Crystal; Functional; Atoms swapped into the seed [%]
Cu on Cu(100), at 300 K and 0.02 ML/s; PBE hop and exchange barriers with kinetic Monte Carlo; 0.0
Rh(100) surface at 680 K under an incident Rh flux of 3 ML/s; PBE hop and exchange barriers with kinetic Monte Carlo; 0.0